Calculated properties

crystal; space group; system; functional; remark; result
Si0.5Ge0.5(100) with every Si–Ge dimer saturated by OH (on Si) and H (on Ge), adjacent dimers in a row oppositely oriented; -; "Cl atom (bonded to Al; one of 3 alike) of intact adsorbed AlCl3, surface coverage 0.82 nm⁻²"; PBEsol ΔSCF on r2SCAN+rVV10 geometries; "not checked against measurements; one random arrangement of the alloy"; core-level Cl 2p3/2 binding-energy shift (relative to Cl bonded to Al in gaseous AlCl3) -2.62 eV
bare (001) surface of monoclinic HfO2; -; "surface Hf atom (bonded to 6 O, and to C of the adsorbate; 0.8 Å below the adsorbate-free surface's top heavy atom) beside reacted AlEt3 (split into C4H10Al (on Hf and O) and C2H5 (on Hf)), surface coverage 0.95 nm⁻²"; PBEsol ΔSCF on r2SCAN+rVV10 geometries; "its lab check passed, but had no case like this; the surface is metastable, as it has a lower form; its calibration, in a metal, may not carry over; other products may be lower; less sure for a transition metal in a compound"; core-level Hf 4f7/2 binding energy (from the vacuum level of the adsorbate-free surface, calibrated to one measured line) 21.77 eV
S substituting for Si at the (211) twin boundary in C11b WSi2; -; substituting on the most compressed Si site, one solute atom per 0.85 nm²; DFT (r2SCAN); not checked against measurements; segregation energy from a substitutional site in bulk WSi2 (negative if bound) -0.96 eV
rutile (TiO2); -; Mo-on-Ti substitution (Mo_Ti), net spin moment: 2 μB for charge 0, 3 μB for charge -1, metastable defect configuration for charge 0; DFT (r2SCAN); "depends on the cell's size; such energies were too low in their lab check"; vertical photoionization energy (electron release from charge -1) 0.73 eV
a Ga vacancy near the interface of Al2SiO5 on GaN(0001); -; 3.5 Å into the GaN from interface 1, the Ga face, (0001), of GaN against Al2SiO5, at a site bonded to 4 N; TASK; "one site in one model; the defect moves or rebonds away from this site; includes a wider rearrangement of the stack; not converged with the cell's size; an unsure charge correction; the same calculation in HSE06 missed its lab check"; effective correlation energy U (charge +3) 0.58 eV
BAs; F-43m; In on B's site at the B core of the 90° Shockley partial, Burgers vector 1/6⟨112⟩, line along ⟨110⟩, glide plane (111), core structure: glide set, with the double-period reconstruction, one defect per 13.5 Å of line; DFT (r2SCAN); -; "distance from In to its nearest atom (at the core, charge 0) 2.45 Å; Löwdin charge of In (at the core, charge 0) 0.20 e; distance of its best site from the core's centre (charge 0) 2.7 Å; excess Voronoi volume of its best site in the clean core (charge 0) 7.9 %"
adsorbed Bi monomer on Si(100)-(2×1) with one H at each end of every surface dimer; -; -; transition-state theory on PBEsol; "the same calculation in r2SCAN+rVV10 missed its lab check on barriers; the prefactor is assumed, and may be tenfold off"; "rate per path of hopping in the easiest direction (25 °C) 2.1e-14 s⁻¹; rate per path of hopping in the easiest direction (100 °C) 5.5e-09 s⁻¹; rate per path of hopping in the easiest direction (250 °C) 0.0089 s⁻¹; rate per path of hopping in the easiest direction (400 °C) 26 s⁻¹"
GaSb:C (F-43m, [C] = 1.1×10²¹ cm⁻³, 6.25% of the Ga sublattice); -; ordered neutral dopants, r2SCAN+rVV10 lattice parameters of the pristine host, spin-orbit coupling neglected; HSE06 on r2SCAN geometries; "not checked against measurements; unreliable, as the coarse k-mesh may polarize the carriers falsely; its carriers are neither clearly free nor bound"; "magnetic moment per dopant 0.50 μB; magnetic moment on C 0.05 μB; magnetic moment on C's neighbors 0.16 μB"